β-Ga2O3 (C2/m), Cl on O's site next to Li on Ga's site by r2SCAN meta-GGA → transition level above valence band (+1/0) 0.31 eV, transition level above valence band (0/-1) 0.58 eV
CuZn2AlTe4 (I-42m), Mg on Cu's site by HSE06 hybrid DFT → transition level above valence band (+1/-1) 2.09 eV, transition level below conduction band (+1/-1) 0.17 eV
Cu2Al2SeS3 (C2), Mg(Al) by r2SCAN with HSE06 band edges → transition level above valence band (0/-1) 0.09 eV, transition level below conduction band (0/-1) 2.76 eV
B3 AlAs, Vac(As) by r2SCAN meta-GGA → transition level above valence band (+3/+1) 0.07 eV, transition level above valence band (+1/-1) 1.13 eV
half-Heusler DyPtSb, N(Sb) by r2SCAN with HSE06 band edges (remark: 4f levels left out) → transition level above valence band (0/-1) 0.20 eV, transition level below conduction band (0/-1) 0.58 eV
HgGa4As4Se (R3m), Tm(Hg) by HSE06 hybrid DFT (remark: 4f levels left out) → transition level above valence band (+1/0) 0.98 eV, transition level below conduction band (+1/0) 0.00 eV
GaAl4P5 (Imm2), Mg(Ga) by r2SCAN with HSE06 band edges (remark: further charges may be stable) → transition level above valence band (0/-1) 0.28 eV, transition level below conduction band (0/-1) 2.00 eV
In3GaN4 (Cm), O(N), site at 0.43 0 0.1, multiplicity 2, Wyckoff letter a by r2SCAN with HSE06 band edges (remark: further charges may be stable; Its formation energy is below zero at every Fermi level, so either the crystal takes up this defect in bulk, or a competing phase that would limit it isn't listed) → transition level above valence band (+1/0) 1.00 eV, transition level below conduction band (+1/0) 0.01 eV
Sr6ZrO8 (Fm-3m), Li on Sr's site by DD-RSH-CAM → transition level above valence band (+1/0) 2.17 eV, transition level below conduction band (+1/0) 4.75 eV, transition level above valence band (0/-1) 2.29 eV, transition level below conduction band (0/-1) 4.63 eV
BaBi2B4O10 (P21/c), F(O), site multiplicity 4, Wyckoff letter e, coordinates 0.44 0.12 0.41 by HSE06 hybrid DFT → transition level above valence band (+1/0) 3.79 eV, transition level below conduction band (+1/0) 0.91 eV, transition level above valence band (0/-1) 3.93 eV, transition level below conduction band (0/-1) 0.77 eV
kesterite Cu2ZnGeS4 (I-4), Ge(Zn) by r2SCAN with HSE06 band edges (remark: further charges may be stable) → transition level above valence band (+2/+1) 0.67 eV, transition level below conduction band (+2/+1) 1.23 eV, transition level above valence band (+1/0) 0.92 eV, transition level below conduction band (+1/0) 0.98 eV
benitoite-type BaSi4O9, Vac(O), crystallographic site 12l, atomic coordinates 0.11, 0.44, 0.11 by DD-RSH-CAM (remark: further charges may be stable) → transition level above valence band (+2/+1) 3.79 eV, transition level below conduction band (+2/+1) 4.71 eV, transition level above valence band (+1/0) 4.89 eV, transition level below conduction band (+1/0) 3.61 eV
BiGaIr2S6 (P21/m), Mg on Ga's site by r2SCAN with HSE06 band edges → transition level above valence band (0/-1) 0.04 eV, transition level below conduction band (0/-1) 1.61 eV
CaMgGe (Pnma), interstitial H by HSE06 hybrid DFT → transition level above valence band (0/-1) 0.00 eV, transition level below conduction band (0/-1) 0.29 eV
InTa(PO4)2(SO4) (Cc), In(Ta) by r2SCAN with HSE06 band edges (remark: further charges may be stable) → transition level above valence band (-1/-2) 2.30 eV, transition level below conduction band (-1/-2) 2.75 eV
MgHg3Te4 (P-43m), Li on Mg's site by DD-RSH-CAM (remark: further charges may be stable) → transition level above valence band (+1/-1) 0.04 eV, transition level below conduction band (+1/-1) 0.98 eV